Computed values

At the PBEsol on HSE06 geometries level, Be at the Si position (Be_Si) in quartz (silica) (P3_221, No. 154) (charge -1, spin 1/2, about C1 symmetry, nucleus: O with 2 Si at 1.61 to 1.62 Å, 2.66 Å from the atom with the most spin) shows an isotropic ¹⁷O hyperfine coupling a of -8.52 MHz, an axial ¹⁷O hyperfine coupling b (A∥ = a + 2b) of -2.57 MHz, a quadrupole coupling eQVzz/h of ¹⁷O of -5.22 MHz and a net spin on the atom (in its Voronoi cell) of 0.016 electrons.

At the DD-PBE0 on HSE06 geometries level, the complex formed by Si at the Hf position and Mg at the Hf position (Si_Hf–Mg_Hf) in ferroelectric orthorhombic hafnium oxide (charge -1, spin 1/2, about C1 symmetry, nucleus: Si with 6 O at 1.75 to 1.89 Å, part of the defect, 1.75 Å from the atom with the most spin) (remark: this charge is never the stable one; the electron may be partly the host's own; the isotropic part lacks core polarization) shows an isotropic ²⁹Si hyperfine coupling a of 33.4 MHz and an axial ²⁹Si hyperfine coupling b (A∥ = a + 2b) of -0.82 MHz.

According to r2SCAN molecular dynamics, one impact of a neutral 50 eV Ar atom on (100)-oriented Si slab with a 2×1 reconstruction and every dimer atom singly terminated by H (incident at 55° from the normal, on a line that passes 1.07 Å from H 1.4 Å above the top and 1.85 Å from Si at the top, slab at 0 K, depths below the host's highest atom, negative above it) (remark: one trajectory, not a mean) has a gain in potential energy (at 27.7 fs) of 8.69 eV, a gain in potential energy (at 32.4 fs) of 12.47 eV, a gain in potential energy (at 41 fs) of 20.52 eV, a gain in potential energy (at 53.2 fs) of 11.26 eV, a gain in potential energy (at 96.1 fs) of 23.11 eV and a gain in potential energy (at 134.6 fs) of 28.86 eV.

At the harmonic transition-state theory on optB88-vdW//rev-vdW-DF2 level, the reaction Ru(cymene)(tmm)* → Ru(cyclo[C(C(CH3)2)CHCHC(CH3)CHCH])(tmm)* + H* on Ru(0001) precovered with 7.5 CO per nm² (1.59 nm² cell, cymene: p-cymene, tmm: trimethylenemethane) (remark: the same calculation in rev-vdW-DF2 missed its lab check on clean surfaces' barriers; the barrier may be far too high, as the path may not begin at the reactant's lowest pose; any barrier to entering the layer is left out; may be too fast, as any rise to the separated fragments isn't counted) shows a log10 of the reaction probability per collision from the gas (300 °C, if the layer doesn't block it) of -0.1.